CoAs2O6 (space group P-31m) | PBEsol+SOC (remark: not the ground state) | net magnetic moment μ 0.33 Bohr magnetons per atom
Heusler TiFe$_{2}$Al | DFT-PBEsol | net magnetic moment μ 0.23 Bohr magnetons per atom; vs measured: TiFe2Al (phase not stated): saturation moment per atom = 0.0275 μB (4.2 K)
Ti$_{3}$Mo (space group Fm$\bar{3}$m) | r²SCAN+SOC (remark: doubtful) | net magnetic moment μ 0.64 Bohr magnetons per atom
MnFeGe (space group Pnma) | DFT (r2SCAN) | net magnetic moment μ 1.73 Bohr magnetons per atom
Ru$_{2}$PtGa$_{3}$, slab model of the (010) surface, thickness ≈ 13 Å, indexed as {110} in the underlying cubic cell, Fe substituted for the outermost Ru | DFT-PBEsol | net magnetic moment μ 0.37 Bohr magnetons per atom
FePdNi$_{4}$ (space group C2/m), (110)-oriented surface, 12.8 Å thick layer | DFT (r2SCAN) | net magnetic moment μ 1.09 Bohr magnetons per atom
CuC$_{4}$N$_{2}$H$_{4}$Cl$_{2}$ (space group C2/m), two-dimensional crystal, 3 monolayers | r²SCAN+D3(BJ)-ATM | net magnetic moment μ 0.08 Bohr magnetons per atom
WCo$_{2}$Ni (space group I$\bar{4}$m2) | optPBE-vdW | net magnetic moment μ 0.25 Bohr magnetons per atom
VFe$_{2}$Pt$_{2}$, slab model of the (001) surface, ~8 Å slab cut parallel to the {110} planes of the tetragonal parent structure | mBEEF (remark: doubtful) | net magnetic moment μ 0.86 Bohr magnetons per atom
CaCoMnGe2 (space group I-4m2) | PBEsol+SOC | net magnetic moment μ 0.47 Bohr magnetons per atom
VPd$_{5}$ (space group Cmmm), (010)-oriented surface, 5.7 Å thick layer | PBEsol+SOC | net magnetic moment μ 0.10 Bohr magnetons per atom
FeCo$_{2}$Ni (space group P4mm), (110)-oriented surface, 7.0 Å thick layer | HISS | net magnetic moment μ 1.95 Bohr magnetons per atom
Ir$_{6}$CoGa$_{5}$ (space group Immm) | DFT-PBEsol | net magnetic moment μ 0.20 Bohr magnetons per atom
MnPbTeO$_{6}$ (space group P312) | DFT (r2SCAN) (remark: not the ground state) | net magnetic moment μ 0.33 Bohr magnetons per atom
BaYb$_{2}$NiO$_{5}$, slab model of the (100) surface, ≈7 Å thick, Ni → Mn substitution at the outermost Ni sites | PBEsol+SOC (remark: doubtful; 4f moments left out) | net magnetic moment μ 0.19 Bohr magnetons per atom
DyCd$_{2}$ (space group P6/mmm), (11$\bar{2}$0)-oriented surface, 9.9 Å thick layer | DFT-PBEsol | net magnetic moment μ 1.59 Bohr magnetons per atom